Computed values

| crystal | symmetry | method | result |
|---|---|---|---|
| CuPtSn8 | C222 | GGA-PBEsol | DOS within ~0.4 eV of EF 0.398 states/eV per atom; maximum phonon frequency at Γ (simulation cell) 160.3 cm-1; mixing energy relative to PtSn4 and CuSn4 in the Ccce structure 4.997 meV atom⁻¹ |
| V2Ni2ZnO8 | Cmce, No. 64 | r²SCAN | ΔEf -2.03 eV per atom |